First-principles data

Y2InSn (space group Amm2) was studied in DFT (r2SCAN), where its electron-phonon coupling constant λ equals 0.378 and its electron mean free path λ (300 K) equals 5.828 nm.
Within hybrid DFT (HSE06), BaCa3Ge8 (space group R32) (-3% uniaxial strain along [0001]) is found to have a calculated E_gap of 0.00 eV.
Within CHGNet 0.3.0 (machine-learned potential), Cr3Ge (space group Pm-3n) (-3% biaxial strain in the (111) plane) is found to have a strain energy per atom of 13.89 meV per atom and a mean biaxial stress (tension positive) of -6.192 GPa.
Within hybrid DFT (HSE06), Rh5Pt (space group P4/mmm) is found to have an electronic DOS in a window of about ±0.4 eV centered on the Fermi energy of 0.962 states/eV per atom.
Within rSCAN, SrAg2Te2 (space group P-3m1) is found to have a ΔEf of -0.85 eV atom⁻¹.
LuNi2Si2 (space group I4/mmm) (+1% uniaxial strain along [100]) was studied in hybrid DFT (HSE06), where its calculated E_gap equals 0.00 eV.
Within DFT (PBEsol), Y2ScAlS6 (space group R3) is found to have a θD from elastic constants of 348.9 K.
Within DFT (r2SCAN), Mg2CdSc6Hg3 (space group Cmmm) (on the lattice of Mg2CdSc6Zn3) is found to have a nearest-neighbor distance averaged over all atoms of 2.973 angstrom and an average distance from the Hg site to its 8 nearest neighbors of 2.974 angstrom.
TiCo4Al3 (space group I4/mmm) was studied in DFT (PBEsol), where its bulk modulus K equals 193 GPa.
CdGaAlSTe2Se (space group P1) was studied in DFT (r2SCAN), where its effective mass of electrons equals 0.21 m₀.
Zn2SnSiN4 (space group I-4) was studied in HLE17, where its calculated smallest valence-to-conduction band gap at the same k-point equals 2.139 eV.
Within HISS, Pd2In3 (space group P-3m1) is found to have a lowest zone-center optical phonon frequency (negative if imaginary) of 89.68 1/cm.